Simulation summary

Calculations on C on Si's site near the interface of SiO2 on Si0.75Ge0.25(001) strained to Si (3.5 Å into the Si0.75Ge0.25 from interface 1) with TASK (remark: one site in one model; shallow levels aren't counted) yield a q (E_VBM ≤ EF ≤ E_CBM, Si0.75Ge0.25) of 0.00 e.